alpha-alumina (R-3c, #167), interstitial H complexed with Hf substituting for Al, charge -1, spin 1/2, about C1 symmetry, nucleus: Al with 6 O at 1.83 to 1.98 Å, 3.66 Å from the atom with the most spin; hybrid DFT (HSE06); e²qQ/h of ²⁷Al -3.19 MHz; asymmetry of the EFG tensor 0.83; integrated spin magnetization in the atom's Voronoi volume 0.004 electrons; s-orbital spin population in the atom's PAW sphere 0.002 electrons; l = 1 component of the spin population in the atom's PAW sphere 0.001 electrons
2H-aluminum nitride, interstitial N complexed with Y substituting for Al, charge +2, spin 1/2, about C1 symmetry, nucleus: Al with 5 N at 1.86 to 2.14 Å and 2 Al at 2.61 to 2.62 Å, 1.88 Å from the atom with the most spin; hybrid DFT (HSE06); e²qQ/h of ²⁷Al 11.7 MHz; asymmetry of the EFG tensor 0.34; integrated spin magnetization in the atom's Voronoi volume 0.011 electrons; l = 1 component of the spin population in the atom's PAW sphere 0.004 electrons; d-orbital spin population in the atom's PAW sphere 0.005 electrons